formula, symmetry, system, functional, electron band mass [mₑ]
orthorhombic ScB2N3, Fmm2, -, rVV10, 0.56
monoclinic ordered YSc0.5In0.5N2, P2/m, "(001) plane strained biaxially by -2.4%, remaining dimensions unchanged", GGA-PBEsol, 0.24
orthorhombic ZnPtO3, Cmcm, external pressure of 4 GPa, r2SCAN meta-GGA, 0.84
ordered SnGePI0.5Br0.5, -, "nanosheet, both in-plane lattice constants changed by -0.75%", GGA-PBE, 0.21